Computed values

## diindium sulfide (space group Cmcm), biaxially strained by -1.5% in the (001) plane
PET-OMat-S (machine-learned potential) results
strain energy: 2.885 meV atom⁻¹
average in-plane stress (tensile positive): -1.235 GPa

## Cu5In (space group C2/m), biaxially strained by -1.5% in the (001) plane
PET-OMat-S (machine-learned potential) results
strain energy: 4.084 meV atom⁻¹
average in-plane stress (tensile positive): -3.372 GPa

## palladium, ε_[111] = -0.8%, uniaxial
MACE-MPA-0 (machine-learned potential) results
strain energy: 0.596 meV atom⁻¹
applied uniaxial stress (σ > 0 for tension): -1.544 GPa

## Ti3Sn (space group Pm-3m), biaxially strained by +1.6% in the (001) plane
PET-OMat-S (machine-learned potential) results
strain energy: 0.050 meV atom⁻¹
average in-plane stress (tensile positive): 0.148 GPa

## 3R-tungsten(IV) sulfide, -2.4% strain along [1-100], no Poisson relaxation
rVV10 results
strain energy: 8.005 meV atom⁻¹
applied uniaxial stress (σ > 0 for tension): -5.912 GPa

## zinc-blende SiGe, strained +1.2% in shear between [001] and [110]
GFN1-xTB (tight binding) results
strain energy: 0.468 meV atom⁻¹
shear stress τ: 0.586 GPa

## BaHfV2O8 (space group P-3m1), biaxially strained by -1% in the (10-10) plane
DFT (LDA) results
strain energy: 1.115 meV atom⁻¹
average in-plane stress (tensile positive): -1.136 GPa

## Co4Ni (space group Immm), +1.2% biaxial strain in the (100) plane
MEAM (force field) results
strain energy: 3.379 meV atom⁻¹
average in-plane stress (tensile positive): 4.047 GPa

## RbCrS2 (space group R3m), biaxially strained by +2% in the (10-10) plane
SevenNet-l3i5 (machine-learned potential) results
strain energy: 5.619 meV atom⁻¹
average in-plane stress (tensile positive): 2.018 GPa

## ilmenite lithium metaniobate, biaxially strained by +1% in the (0001) plane
DFT-r2SCAN results
strain energy: 2.255 meV atom⁻¹
average in-plane stress (tensile positive): 3.194 GPa

## GeSi10C (space group P3m1), +1.5% biaxial strain parallel to (11-20), zero out-of-plane strain
DFT-PBEsol results
strain energy: 5.953 meV atom⁻¹
average in-plane stress (tensile positive): 3.374 GPa

## tetraarsenic triselenide (space group R-3m), ε_[1-100] = +1.5%, uniaxial
r2SCAN+D3(BJ) results
strain energy: 1.313 meV atom⁻¹
applied uniaxial stress (σ > 0 for tension): 1.232 GPa

## MoPt2-type VPt2, biaxially strained by -1.5% in the (010) plane
MEAM (force field) results
strain energy: 7.886 meV atom⁻¹
average in-plane stress (tensile positive): -5.633 GPa

## H2HgNCl (space group Pmma), +1% uniaxial strain along [010], other dimensions held
MACE-MPA-0+D3(BJ) (machine-learned potential) results
strain energy: 0.216 meV atom⁻¹
applied uniaxial stress (σ > 0 for tension): 0.441 GPa

## GaAlSb2 (space group R3m), +1.2% biaxial strain in the (0001) plane
MS0 results
strain energy: 3.304 meV atom⁻¹
average in-plane stress (tensile positive): 1.411 GPa

## La3CuSnSe7 (space group P6_3), ε_[11-20] = -1.5%, uniaxial
DFT-r2SCAN results
strain energy: 1.084 meV atom⁻¹
applied uniaxial stress (σ > 0 for tension): -0.886 GPa

## Cd6Zn2SSe7 (space group P3m1), biaxially strained by +4.5% in the (0001) plane
DFT-PBEsol results
strain energy: 27.68 meV atom⁻¹
average in-plane stress (tensile positive): 3.586 GPa

## Na2LiTaS4 (space group P-42m), ε_[100] = +2%, uniaxial
DFT-r2SCAN results
strain energy: 1.094 meV atom⁻¹
applied uniaxial stress (σ > 0 for tension): 0.476 GPa

## aluminium nitride (space group Fm-3m), +1% biaxial strain parallel to (001), zero out-of-plane strain
PET-OMat-S (machine-learned potential) results
strain energy: 2.803 meV atom⁻¹
average in-plane stress (tensile positive): 5.264 GPa

## IrRhPt10 (space group C2/m), biaxially strained by +4.5% in the (001) plane
HSE12 results
remark: doubtful
strain energy: 23.77 meV atom⁻¹

## Ba4SbICl4 (space group Cm), ε_[010] = +1%, uniaxial
DFT-PBEsol results
strain energy: 0.307 meV atom⁻¹
applied uniaxial stress (σ > 0 for tension): 0.265 GPa

## PtNiCuAl3 (space group P3m1), ε_[1-100] = -1.2%, uniaxial
DFT-PBEsol results
remark: doubtful
strain energy: 0.544 meV atom⁻¹

## RuAl2 (space group I4/mmm), ε_[110] = -1.5%, uniaxial
MACE-MPA-0 (machine-learned potential) results
strain energy: 2.836 meV atom⁻¹
applied uniaxial stress (σ > 0 for tension): -4.437 GPa

## orthorhombic magnesium silicon nitride (space group Pna2_1), biaxially strained by -0.8% in the (001) plane
r2SCAN+D4 results
strain energy: 1.983 meV atom⁻¹
average in-plane stress (tensile positive): -3.575 GPa

## ZrTiS6 (space group Pm), +5.4% shear strain between [010] and [001]
r2SCAN+D3(BJ) results
strain energy: 3.657 meV atom⁻¹
shear stress τ: 1.062 GPa

## HfZr2S2Se4 (space group P3m1), +0.75% biaxial strain in the (0001) plane
r2SCAN+D3(BJ) results
strain energy: 1.288 meV atom⁻¹
average in-plane stress (tensile positive): 1.106 GPa

## CsRb2InBr3Cl (space group Pm), biaxially strained by -1.6% in the (001) plane
DFT-r2SCAN results
strain energy: 0.948 meV atom⁻¹
average in-plane stress (tensile positive): -0.236 GPa

## SiC (space group I212121), -0.5% biaxial strain in the (001) plane
DFT-PBEsol results
strain energy: 0.524 meV atom⁻¹
average in-plane stress (tensile positive): -1.497 GPa

## CuAu-I GaAlAs2, -2.25% biaxial strain parallel to (100), zero out-of-plane strain
DFT-r2SCAN results
strain energy: 14.36 meV atom⁻¹
average in-plane stress (tensile positive): -4.600 GPa

## Li2AgBiBr6 (space group R3), +3% biaxial strain parallel to (0001), zero out-of-plane strain
DFT (LDA) results
strain energy: 8.808 meV atom⁻¹
average in-plane stress (tensile positive): 1.755 GPa

## Ruddlesden-Popper Ba2ZrO4, ε_[100] = -1%, uniaxial
rigid-ion Morse (force field) results
strain energy: 1.363 meV atom⁻¹
applied uniaxial stress (σ > 0 for tension): -2.600 GPa

## V5Mo (space group P-3m1), biaxially strained by +2.4% in the (0001) plane
optB88-vdW results
remark: doubtful
strain energy: 5.303 meV atom⁻¹